Q: What does PBE give for a (11-20) film of CoNiGeSi3 (about 8 Å thick, with Ir for the outermost Co)?
A: The WF is 4.89 eV.

Task: estimate the r2SCAN result for the Br(Se) defect in a sheet of NbSSe (25% Br-doped) (remark: doubtful).
Answer: WF 5.87 eV

Task: estimate the LDA result for a sheet of Hf2ReS3Se3 (remark: doubtful).
Answer: WF 5.79 eV

Q: What does PBEsol give for the (001) surface of monoclinic PdNi₅Al₆ in C2/m (18.4 Å slab)?
A: The WF is 4.78 eV.

Q: What does PBEsol give for the (112̄0) surface of trigonal PtSeTe in P3m1 (9.8 Å slab)?
A: The WF is 4.78 eV.

Task: estimate the PBE result for a film, in (110) orientation, of In (slab thickness of about 15 Å).
Answer: WF 3.85 eV

Q: What does PBE+D3(BJ) give for an isolated sheet of trigonal HfSeTe in P3m1 (2 layers thick) (remark: doubtful)?
A: The WF is 4.85 eV.

Task: estimate the PBE result for an isolated sheet of TaS₂.
Answer: WF 6.02 eV

Q: What does PBEsol give for a film, in (101) orientation, of MnGa (thickness ≈ 9 Å, indexed as {111} in the underlying cubic cell, Sn substituted for the outermost Ga)?
A: The WF is 4.16 eV.

Q: What does PBE give for the (100) surface of tetragonal CaFe₂PAs in I4mm (5.8 Å slab) (remark: doubtful)?
A: The WF is 4.06 eV.

Task: estimate the PBE result for the (001) surface of PdSb2 in Pa-3 (13.1 Å film).
Answer: WF 4.46 eV

Q: What does PBE give for the (110) surface of tetragonal RuIr in P4/mmm (5.7 Å slab)?
A: The WF is 5.12 eV.